Relaxed structures from a DFT study of interstitial Ni at the As core of the Lomer edge dislocation in GaAs (F-43m)

They can include metastable forms and reference structures, such as a clean host or a free molecule. Learned potentials proposed many of the starting structures, and made any amorphous part.

The defect in the dipole's cell (As280Ga280Ni), relaxed in r2SCAN:
561
Lattice="19.9079 -20.1493 -2.0116 19.9108 20.1493 1.9971 0 0 16.0337" pbc="T T T"
Ga 19.975 -17.974 0.01
As 18.083 -16.5 0.008
As 22.063 -16.547 -0.001
Ga 24.435 -12.278 -0.007
Ga 20.443 -12.243 0.002
Ga 16.544 -12.139 0.002
Ga 12.63 -11.98 0
As 26.513 -10.883 -0.011
As 18.531 -10.752 -0.001
As 22.455 -10.808 -0.005
As 10.615 -10.675 -0.001
As 14.636 -10.678 -0.001
Ga 8.63 -6.676 -0.001
Ga 12.595 -6.675 -0.002
Ga 16.494 -6.566 -0.003
Ga 20.362 -6.477 -0.006
Ga 24.369 -6.472 -0.01
Ga 28.452 -6.39 -0.01
Ga 32.57 -6.386 -0.019
As 10.612 -5.362 -0.003
As 6.725 -5.224 -0.002
As 14.501 -5.226 -0.003
As 18.35 -5.038 -0.006
As 22.311 -5.028 -0.009
As 26.345 -4.979 -0.012
As 34.684 -4.983 -0.004
As 30.503 -4.869 -0.011
Ga 9.4 -1.238 -0.003
Ga 11.833 -1.239 -0.003
Ga 5.559 -0.82 -0.002
Ga 15.676 -0.822 -0.006
Ga 1.552 -0.735 -0.001
Ga 19.689 -0.743 -0.007
Ga 23.724 -0.699 -0.009
Ga 27.816 -0.618 -0.007
Ga 33.245 -0.619 -0.006
Ga 37.389 -0.629 -0.002
As 19.56 -19.395 1.999
Ga 18.293 -15.09 2.012
Ga 22.265 -15.131 2.003
As 20.331 -13.669 2.005
As 24.352 -13.731 1.997
As 16.477 -13.515 2.008
Ga 18.527 -9.36 2.003
Ga 22.451 -9.365 1.999
Ga 26.497 -9.395 1.993
Ga 10.614 -9.334 2.004
Ga 14.624 -9.334 2.004
As 8.605 -8.018 2.003
As 12.621 -8.017 2.002
As 16.575 -7.934 2.002
As 20.467 -7.899 1.999
As 24.461 -7.93 1.995
As 28.506 -7.882 1.992
Ga 10.614 -4.03 2.001
Ga 6.845 -3.863 2.002
Ga 14.385 -3.864 2.001
Ga 18.157 -3.625 1.998
Ga 22.127 -3.597 1.995
Ga 26.216 -3.521 1.991
Ga 34.84 -3.501 1.989
Ga 30.525 -3.355 1.984
As 8.791 -2.512 2.001
As 12.439 -2.514 2.001
As 5.122 -2.212 2.002
As 16.108 -2.214 1.998
As 20.046 -2.148 1.996
As 24.055 -2.118 1.994
As 37.004 -2.095 1.976
As 28.22 -2.025 1.992
As 32.837 -2.015 2
Ga 8.187 1.911 2.002
Ga 13.05 1.909 1.998
Ga 4.061 2.102 2.005
Ga 17.18 2.098 1.996
Ga 21.192 2.145 1.995
Ga 25.129 2.206 1.995
Ga 35.931 2.217 2.011
Ga 28.797 2.678 1.991
Ga 32.267 2.688 2.002
As 10.619 3.107 1.999
As 6.246 3.47 2.002
As 14.993 3.466 1.997
As 19.098 3.583 1.996
As 23.068 3.636 1.995
As 26.773 3.929 1.993
As 34.288 3.941 2.006
As 30.527 4.278 1.996
Ga 8.601 7.717 2
Ga 12.634 7.716 1.997
Ga 16.711 7.864 1.995
Ga 20.703 7.899 1.995
Ga 24.597 8.007 1.994
Ga 28.512 8.167 1.993
As 10.616 9.24 1.997
As 14.63 9.263 1.995
As 18.689 9.336 1.996
As 22.609 9.396 1.994
As 26.504 9.468 1.994
Ga 24.641 13.587 1.994
Ga 16.761 13.677 1.993
Ga 20.765 13.684 1.992
As 18.808 15.133 1.993
As 22.783 15.115 1.995
Ga 19.952 -18 4.005
As 22.047 -16.56 4.002
As 18.072 -16.511 4.015
Ga 24.435 -12.278 3.998
Ga 20.437 -12.249 4.009
Ga 16.543 -12.14 4.012
Ga 12.631 -11.982 4.013
As 26.512 -10.884 3.995
As 18.53 -10.753 4.008
As 22.452 -10.812 4.002
As 10.615 -10.676 4.01
As 14.636 -10.679 4.009
Ga 8.632 -6.676 4.007
Ga 12.596 -6.675 4.006
Ga 16.495 -6.564 4.005
Ga 20.365 -6.475 4.002
Ga 24.375 -6.468 3.998
Ga 28.466 -6.378 3.991
Ga 32.586 -6.375 3.987
As 10.613 -5.362 4.006
As 6.727 -5.224 4.006
As 14.501 -5.224 4.005
As 18.352 -5.037 4.002
As 22.316 -5.028 4
As 26.355 -4.976 3.995
As 34.699 -4.97 3.988
As 30.525 -4.855 3.984
Ga 9.398 -1.238 4.005
Ga 11.832 -1.239 4.005
Ga 5.553 -0.821 4.007
Ga 15.677 -0.822 4.002
Ga 1.541 -0.738 4.008
Ga 19.69 -0.743 4
Ga 23.726 -0.699 3.998
Ga 37.328 -0.692 3.993
Ga 27.818 -0.619 3.995
Ga 33.241 -0.617 4.004
As 7.751 0.53 4.005
As 13.481 0.529 4.002
As 3.679 0.697 4.008
As 17.553 0.694 4
As 21.585 0.744 3.999
As 25.621 0.816 3.998
As 35.434 0.824 4.013
As 29.284 1.343 3.998
As 31.772 1.344 4.001
Ga 10.618 4.632 4.003
Ga 6.405 4.912 4.006
Ga 14.832 4.909 4
Ga 18.885 5.007 3.999
Ga 22.85 5.053 3.999
Ga 26.68 5.304 3.997
Ga 34.374 5.31 4.01
Ga 30.525 5.578 4
As 8.584 6.213 4.003
As 12.653 6.212 4.001
As 16.796 6.411 4
As 20.813 6.476 3.999
As 24.665 6.63 3.998
As 28.515 6.836 4
As 32.534 6.838 4.004
Ga 10.615 10.744 4
Ga 14.641 10.754 3.998
Ga 18.688 10.784 3.999
Ga 22.609 10.793 3.997
Ga 26.514 10.815 3.999
As 16.676 12.22 3.999
As 24.563 12.217 3.998
As 12.626 12.271 3.999
As 20.668 12.256 3.996
Ga 22.982 16.527 4
Ga 19.011 16.563 4
As 21.096 18.007 3.999
As 19.559 -19.395 6.01
Ga 18.287 -15.101 6.023
Ga 22.27 -15.127 5.997
As 20.327 -13.675 6.011
As 24.355 -13.729 5.999
As 16.476 -13.52 6.016
Ga 18.528 -9.359 6.01
Ga 22.453 -9.365 6.004
Ga 26.498 -9.396 5.996
Ga 10.614 -9.332 6.013
Ga 14.625 -9.332 6.012
As 8.605 -8.017 6.012
As 12.622 -8.016 6.011
As 16.576 -7.933 6.01
As 20.469 -7.899 6.006
As 24.462 -7.929 6.001
As 28.508 -7.882 5.991
Ga 10.614 -4.03 6.01
Ga 6.844 -3.863 6.01
Ga 14.385 -3.864 6.009
Ga 18.158 -3.625 6.006
Ga 22.127 -3.596 6.003
Ga 26.217 -3.521 5.999
Ga 34.834 -3.519 5.999
Ga 30.522 -3.365 5.99
As 8.791 -2.511 6.009
As 12.438 -2.513 6.01
As 5.121 -2.213 6.011
As 16.108 -2.214 6.006
As 20.046 -2.148 6.005
As 24.056 -2.119 6.002
As 36.995 -2.113 5.997
As 28.22 -2.025 5.997
As 32.825 -2.029 5.995
Ga 8.183 1.91 6.009
Ga 13.05 1.909 6.006
Ga 4.054 2.101 6.012
Ga 17.179 2.097 6.004
Ga 21.191 2.145 6.003
Ga 25.128 2.205 6.002
Ga 35.922 2.204 6.023
Ga 28.791 2.681 6.002
Ga 32.259 2.683 6.003
As 10.617 3.106 6.006
As 6.241 3.468 6.009
As 14.993 3.466 6.005
As 19.097 3.583 6.004
As 23.067 3.636 6.003
As 26.768 3.932 6.002
As 34.283 3.932 6.012
As 30.524 4.277 6.004
Ga 8.601 7.718 6.006
Ga 12.635 7.717 6.004
Ga 16.712 7.865 6.003
Ga 20.703 7.901 6.003
Ga 24.596 8.008 6.003
Ga 28.51 8.169 6.005
As 10.618 9.241 6.004
As 14.631 9.265 6.002
As 18.689 9.338 6.004
As 22.609 9.398 6.002
As 26.503 9.47 6.004
Ga 24.644 13.586 6.003
Ga 16.767 13.683 6.003
Ga 20.774 13.677 6.003
As 18.825 15.127 6.002
As 22.787 15.114 6.004
Ga 19.991 -17.964 7.991
As 18.072 -16.524 8.027
As 22.074 -16.54 8
Ga 24.434 -12.279 8.004
Ga 20.441 -12.247 8.011
Ga 16.544 -12.141 8.017
Ga 12.631 -11.98 8.017
As 26.512 -10.885 8
As 18.531 -10.754 8.014
As 22.454 -10.811 8.007
As 10.615 -10.675 8.016
As 14.637 -10.678 8.016
Ga 8.632 -6.675 8.015
Ga 12.596 -6.674 8.015
Ga 16.495 -6.564 8.014
Ga 20.364 -6.476 8.01
Ga 24.372 -6.47 8.005
Ga 28.457 -6.391 7.992
Ga 32.583 -6.379 7.996
As 10.613 -5.362 8.014
As 6.726 -5.224 8.014
As 14.502 -5.225 8.013
As 18.352 -5.037 8.011
As 22.314 -5.028 8.008
As 26.351 -4.979 8.001
As 34.695 -4.966 8.01
As 30.509 -4.876 7.981
Ga 9.398 -1.238 8.013
Ga 11.832 -1.239 8.014
Ga 5.554 -0.821 8.016
Ga 15.676 -0.822 8.01
Ga 1.54 -0.738 8.019
Ga 19.689 -0.743 8.009
Ga 23.724 -0.699 8.005
Ga 37.326 -0.702 8.009
Ga 27.814 -0.621 7.999
Ga 33.212 -0.629 7.998
As 7.751 0.53 8.014
As 13.481 0.529 8.01
As 3.679 0.698 8.017
As 17.553 0.694 8.008
As 21.584 0.744 8.007
As 25.619 0.816 8.006
As 35.42 0.803 8.025
As 29.278 1.343 8.007
As 31.765 1.342 8.005
Ga 10.619 4.632 8.009
Ga 6.406 4.912 8.011
Ga 14.833 4.908 8.008
Ga 18.885 5.007 8.007
Ga 22.851 5.053 8.007
Ga 26.68 5.304 8.008
Ga 34.377 5.296 8.022
Ga 30.527 5.574 8.011
As 8.584 6.212 8.008
As 12.653 6.211 8.007
As 16.796 6.411 8.007
As 20.814 6.476 8.007
As 24.665 6.63 8.008
As 28.517 6.834 8.01
As 32.539 6.83 8.014
Ga 10.618 10.747 8.006
Ga 14.644 10.756 8.005
Ga 18.688 10.784 8.008
Ga 22.611 10.791 8.008
Ga 26.514 10.815 8.009
As 16.678 12.223 8.007
As 24.563 12.217 8.008
As 12.633 12.275 8.003
As 20.671 12.253 8.008
Ga 22.981 16.527 8.009
Ga 19.013 16.556 8.008
As 21.094 18.005 8.01
As 19.66 -19.335 9.998
Ga 18.301 -15.09 10.019
Ga 22.273 -15.126 10.012
As 20.336 -13.667 10.015
As 24.358 -13.728 10.01
As 16.48 -13.519 10.021
Ga 18.528 -9.361 10.017
Ga 22.451 -9.367 10.012
Ga 26.493 -9.399 10.005
Ga 10.614 -9.332 10.02
Ga 14.624 -9.333 10.019
As 8.605 -8.017 10.02
As 12.622 -8.016 10.019
As 16.576 -7.933 10.018
As 20.467 -7.9 10.014
As 24.459 -7.931 10.008
As 28.502 -7.888 9.997
Ga 10.614 -4.029 10.018
Ga 6.844 -3.863 10.018
Ga 14.385 -3.865 10.017
Ga 18.156 -3.625 10.015
Ga 22.123 -3.597 10.012
Ga 26.207 -3.525 10.006
Ga 34.816 -3.507 10.027
Ga 30.484 -3.388 9.975
As 8.79 -2.511 10.018
As 12.439 -2.514 10.017
As 5.122 -2.212 10.021
As 16.108 -2.214 10.015
As 20.044 -2.148 10.013
As 24.051 -2.119 10.009
As 32.756 -2.073 9.962
As 36.996 -2.089 10.031
As 28.207 -2.03 10.001
Ga 8.191 1.912 10.017
Ga 13.051 1.909 10.014
Ga 4.068 2.103 10.018
Ga 17.18 2.098 10.012
Ga 21.191 2.145 10.011
Ga 25.129 2.205 10.01
Ga 35.915 2.168 10.047
Ga 28.795 2.677 10.016
Ga 32.265 2.671 10.01
As 10.621 3.107 10.014
As 6.251 3.471 10.016
As 14.994 3.466 10.013
As 19.098 3.583 10.012
As 23.068 3.636 10.011
As 26.772 3.93 10.012
As 34.291 3.917 10.029
As 30.531 4.27 10.014
Ga 8.6 7.715 10.011
Ga 12.635 7.714 10.01
Ga 16.712 7.863 10.01
Ga 20.704 7.899 10.011
Ga 24.596 8.008 10.013
Ga 28.512 8.169 10.014
As 10.615 9.236 10.005
As 14.631 9.261 10.007
As 18.69 9.335 10.01
As 22.61 9.397 10.013
As 26.504 9.469 10.014
Ga 24.643 13.587 10.012
Ga 16.763 13.685 10.012
Ga 20.772 13.677 10.014
As 18.822 15.127 10.013
As 22.786 15.114 10.013
Ga 19.995 -17.964 12.026
As 18.11 -16.483 12.037
As 22.079 -16.541 12.021
Ga 24.435 -12.279 12.016
Ga 20.442 -12.246 12.021
Ga 16.546 -12.142 12.025
Ga 12.632 -11.98 12.025
As 26.512 -10.883 12.012
As 18.532 -10.753 12.022
As 22.454 -10.81 12.017
As 10.615 -10.675 12.024
As 14.638 -10.679 12.023
Ga 8.629 -6.675 12.024
Ga 12.594 -6.674 12.023
Ga 16.494 -6.565 12.022
Ga 20.361 -6.477 12.018
Ga 24.367 -6.473 12.013
Ga 28.445 -6.398 12.001
Ga 32.557 -6.418 11.99
As 10.611 -5.362 12.023
As 6.723 -5.223 12.023
As 14.5 -5.225 12.022
As 18.35 -5.038 12.019
As 22.31 -5.029 12.016
As 26.342 -4.981 12.01
As 34.658 -5.026 11.986
As 30.498 -4.887 11.978
Ga 9.404 -1.239 12.022
Ga 11.836 -1.241 12.022
Ga 5.572 -0.82 12.024
Ga 15.676 -0.822 12.018
Ga 1.581 -0.736 12.026
Ga 19.688 -0.743 12.017
Ga 23.723 -0.699 12.013
Ga 33.045 -0.747 11.999
Ga 27.813 -0.621 12.003
Ga 37.468 -0.603 11.987
As 7.763 0.533 12.023
As 13.481 0.529 12.019
As 3.708 0.703 12.025
As 17.553 0.694 12.017
As 21.584 0.744 12.015
As 25.62 0.814 12.013
As 29.292 1.334 12.015
As 31.786 1.333 12.018
Ga 10.621 4.633 12.018
Ga 6.41 4.913 12.021
Ga 14.833 4.908 12.017
Ga 18.886 5.007 12.016
Ga 22.852 5.052 12.016
Ga 26.682 5.303 12.017
Ga 34.377 5.303 12.025
Ga 30.532 5.573 12.017
As 8.587 6.215 12.018
As 12.654 6.212 12.016
As 16.797 6.411 12.016
As 20.815 6.476 12.016
As 24.667 6.629 12.016
As 28.52 6.832 12.017
As 32.54 6.834 12.018
Ga 10.608 10.734 12.008
Ga 14.64 10.747 12.011
Ga 18.688 10.779 12.014
Ga 22.609 10.792 12.017
Ga 26.513 10.816 12.017
As 16.676 12.212 12.009
As 24.562 12.218 12.017
As 12.618 12.253 11.998
As 20.667 12.254 12.018
Ga 22.98 16.527 12.018
Ga 19.002 16.566 12.014
As 21.094 18.008 12.022
As 35.48 0.79 12.107
Ni 34.837 -1.354 13.387
As 19.603 -19.356 14.037
Ga 18.308 -15.078 14.042
Ga 22.274 -15.125 14.028
As 20.342 -13.66 14.031
As 24.359 -13.727 14.022
As 16.481 -13.515 14.032
Ga 18.528 -9.361 14.027
Ga 22.451 -9.367 14.022
Ga 26.495 -9.396 14.017
Ga 10.614 -9.332 14.028
Ga 14.624 -9.334 14.027
As 8.605 -8.017 14.028
As 12.622 -8.017 14.027
As 16.575 -7.934 14.026
As 20.467 -7.9 14.023
As 24.459 -7.93 14.019
As 28.503 -7.881 14.014
Ga 10.611 -4.03 14.027
Ga 6.841 -3.862 14.028
Ga 14.384 -3.865 14.027
Ga 18.153 -3.626 14.023
Ga 22.117 -3.598 14.02
Ga 34.676 -3.612 13.997
Ga 26.187 -3.528 14.016
Ga 30.389 -3.434 13.991
As 8.788 -2.51 14.026
As 12.438 -2.515 14.027
As 5.118 -2.211 14.027
As 16.106 -2.214 14.023
As 20.04 -2.148 14.022
As 24.041 -2.118 14.019
As 28.177 -2.026 14.014
As 37.071 -1.958 13.989
Ga 8.195 1.912 14.027
Ga 13.052 1.91 14.023
Ga 4.075 2.105 14.03
Ga 17.181 2.098 14.021
Ga 21.194 2.145 14.02
Ga 25.134 2.205 14.019
Ga 35.98 2.231 14.043
Ga 28.805 2.676 14.018
Ga 32.286 2.67 14.029
As 10.622 3.108 14.024
As 6.256 3.473 14.027
As 14.995 3.466 14.022
As 19.099 3.583 14.021
As 23.072 3.635 14.02
As 26.779 3.927 14.019
As 34.304 3.93 14.028
As 30.545 4.265 14.016
Ga 8.601 7.717 14.023
Ga 12.634 7.715 14.02
Ga 16.711 7.864 14.02
Ga 20.703 7.899 14.02
Ga 24.597 8.008 14.02
Ga 28.512 8.169 14.02
As 10.615 9.239 14.019
As 14.63 9.262 14.018
As 18.689 9.335 14.02
As 22.609 9.397 14.02
As 26.504 9.469 14.021
Ga 24.638 13.589 14.021
Ga 16.754 13.662 14.015
Ga 20.763 13.681 14.023
As 18.801 15.123 14.013
As 22.779 15.116 14.023
As 32.661 -2.075 14.112
As 7.755 0.532 16.03
As 13.481 0.529 16.027
As 3.689 0.701 16.032
As 17.553 0.694 16.025
As 21.584 0.744 16.024
As 25.621 0.816 16.024
As 35.453 0.836 16.037
As 29.294 1.337 16.023
As 31.786 1.347 16.034
Ga 10.62 4.633 16.028
Ga 6.41 4.913 16.032
Ga 14.833 4.909 16.026
Ga 18.886 5.007 16.025
Ga 22.853 5.052 16.024
Ga 26.683 5.302 16.022
Ga 34.378 5.307 16.029
Ga 30.533 5.571 16.02
As 8.587 6.215 16.029
As 12.654 6.212 16.026
As 16.797 6.411 16.025
As 20.815 6.475 16.024
As 24.668 6.628 16.023
As 28.521 6.831 16.022
As 32.539 6.836 16.026
Ga 10.609 10.74 16.026
Ga 14.638 10.749 16.023
Ga 18.687 10.78 16.025
Ga 22.609 10.792 16.024
Ga 26.514 10.816 16.024
As 16.673 12.214 16.025
As 24.562 12.217 16.024
As 12.621 12.264 16.023
As 20.666 12.253 16.025
Ga 22.97 16.533 16.027
Ga 18.978 16.555 16.013
As 21.078 18.011 16.024
